| Formula | Symmetry | Case | Functional | Remark | Result |
|---|---|---|---|---|---|
| FrK<sub>2</sub>As | Fm-3m | - | DFT (PBEsol) | - | bulk modulus 15 GPa |
| MnSnSe<sub>4</sub> | C2/m | free-standing 2D crystal, 1 layer | HSE06 hybrid DFT | doubtful | electron affinity 5.44 eV |
| LuScZrO<sub>5</sub> | Cmc2<sub>1</sub> | neutral missing lutetium atom, 32-atom cell, from the pure elements | WC | doubtful: it includes the strain energy of another functional's geometry | defect formation energy 13.78 eV |
| LaIrPd | Imma | - | HSE12s | - | calculated band gap 0.00 eV |